DFT results

r²SCAN run on AlPd2Zn (P4/mmm) finished: elastic stiffness constant C11 = 186 GPa, elastic stiffness constant C12 = 155 GPa, elastic stiffness constant C13 = 154 GPa, elastic stiffness constant C33 = 175 GPa, elastic stiffness constant C44 = 88.0 GPa, elastic stiffness constant C66 = 83.1 GPa
r²SCAN run on BaSr3Mg8 (P3m1) finished: unscreened Drude plasma energy = 3.15 eV, minimum unscreened ħω_p over polarizations = 2.55 eV, lowest plasmon frequency = 9.23 eV, localised surface plasmon Q factor (−ε1/ε2) for 633 nm light = 1.8, absorptance averaged over the solar spectrum in the opaque limit = 26 %, fraction of daylight transmitted by a 10-nm-thick film = 45 %
r²SCAN run on Y2Pt4CuSb3 (P-4m2) finished: DOS at EF = 0.45 per eV per atom
r²SCAN run on Hf6InZn5 (Immm) finished: Vzz at the In nucleus = -5.97 ×10²¹ V/m², ηQ(In) = 0.41, magnitude of the In quadrupole coupling constant = 111 MHz, highest nuclear quadrupole resonance frequency of indium = 18.3 MHz
r²SCAN run on InIrZr (Pnma) finished: mean interband ε″ (800–2500 nm) = 38
r²SCAN run on K3Zn2Cl2F5 (I4/mmm) finished: electron occupation of the 3p subshell per potassium atom = 6.0, barycentre of the filled part of the K 3p band referenced to the valence band edge Ev = -10.60 eV, electron occupation of the 3d subshell per zinc atom = 10, barycentre of the filled part of the Zn 3d band referenced to the valence band edge Ev = -3.66 eV, electron occupation of the 3p subshell per chlorine atom = 5.7, barycentre of the filled part of the Cl 3p band referenced to the valence band edge Ev = -0.85 eV
r²SCAN run on Co3PtSc2 (P63/mmc) finished: optical reflectivity R at 450 nm = 56 %, optical reflectivity R at 550 nm = 56 %, optical reflectivity R at 633 nm = 60 %, optical reflectivity R at 650 nm = 60 %
r²SCAN run on Al6Ni5Ru (Cmmm) finished: plasma frequency = 4.96 eV, root mean square (RMS) electron velocity on the Fermi surface = 5.05 ×10⁵ m/s, product of electrical resistivity ρ and carrier mean free path λ = 10.9 ×10⁻¹⁶ Ω m², plasma frequency along the direction where it is lowest = 4.60 eV, largest principal plasma frequency = 5.38 eV, resistivity scaling figure of merit ρλ for the best axis = 9.60 ×10⁻¹⁶ Ω m²